At the r2SCAN+rVV10 level, the orthorhombic perovskite NaMgF3(001)/β-Ba2TiO4(10-1) interface shows a work of separation of 0.97 J/m², a shortest distance across of 1.95 Å and an interface dipole of 0.65 eV.
At the r2SCAN+rVV10 level, the α-Pt2Si(112)/orthorhombic BaMgF4(010) interface (remark: this method failed a lab check: work of separation) shows a work of separation of 0.52 J/m².
At the r²SCAN level, Ga- or In-site B at the In0.25Ga0.75As-on-GaAs(001) interface (1.56×10¹⁴ per cm²) shows a segregation energy (from the interior of GaAs) of -0.08 eV, a segregation energy (from the interior of In0.25Ga0.75As) of 0.00 eV, a partition energy (inside In0.25Ga0.75As less inside GaAs) of -0.08 eV and a shift of the band offsets (In0.25Ga0.75As less GaAs) of 0.00 eV.
According to r2SCAN+rVV10, the c-BN(100)/rhombohedral MgCN2(01-12) interface has a work of separation of 0.71 J/m², a shortest distance across of 1.57 Å and an interface dipole of 0.57 eV.
According to r2SCAN+rVV10 with HSE06 band edges, I-4 Ni3P(101) on P41212 TeO2(101) (remark: this method failed a lab check: a barrier's change between two metals on one substrate) has an electron barrier of 2.13 eV and a hole barrier of 1.99 eV.
At the r2SCAN with HSE06 band edges level, V3Ge on GaAs(110) (remark: this method failed its lab check) shows an electron barrier of 0.52 eV and a hole barrier of 0.71 eV.
At the r2SCAN+rVV10 level, Fm-3m NiSi2(111) on P63mc BeO(11-20) shows a shortest distance across of 1.86 Å and an interface dipole of 1.01 eV.
According to r2SCAN+rVV10, CuPd(110) on a V-terminated SrVO3(001) (cubic perovskite structure) substrate has a work of separation of 1.48 J/m², a work of adhesion (at most twice the metal's surface energy) of 1.48 J/m², a contact angle of 104 degrees and a spacing of 2.17 Å.
At the a dielectric-dependent hybrid + spin-orbit coupling level, PbSnO3/PbZrO3 on Ba0.5Pb0.5HfO3(001) (remark: this method failed a lab check: barrier for electrons) shows an electron barrier from the first layer into the second of 0.788 eV.
According to HSE06 + spin-orbit coupling, InxAl1−xP (x = 0.8125)/InxGa1−xP (x = 0.9375) on In0.8125Al0.1875P(001) has an electron barrier from the first layer into the second of -0.252 eV, a hole barrier from the first layer into the second of -0.144 eV, a computed first layer's gap of 1.822 eV and a computed second layer's gap of 1.426 eV.
At the r2SCAN with HSE06 band edges level, La2Ni3 on InP(110) (remark: this method failed its lab check) shows an electron barrier of 0.36 eV and a hole barrier of 0.98 eV.
At the dielectric-dependent PBE0 level, the Ge7Sn–a-HfMgO3 interface (remark: a learned potential made the glass; this method failed its lab check) shows a computed insulator gap of 6.166 eV.
According to r2SCAN+rVV10 with HSE06 band edges, a SbI3/ZrS2 van der Waals heterostructure (remark: this method failed a lab check: barrier for holes) has a hole barrier from the lower sheet into the upper of -0.513 eV.
According to r²SCAN, interstitial F at the SiO2/4H-SiC(0001) interface (1.74×10¹⁴ per cm²) (remark: a nearly equal site gives another shift; an idealized interface; this method failed its lab check) has a segregation energy (from the interior of 4H-SiC) of -2.86 eV and a potential step from the dopant (rise of SiO2's bands against SiC's) of 0.00 eV.
At the r2SCAN+rVV10 level, Ir(111) on a Sr-terminated SrMoO3(001) (cubic perovskite structure) substrate shows a spacing of 2.93 Å.
According to r2SCAN+rVV10, the hexagonal LaZn5(10-10)/tetragonal XeF2(101) interface has a shortest distance across of 1.94 Å.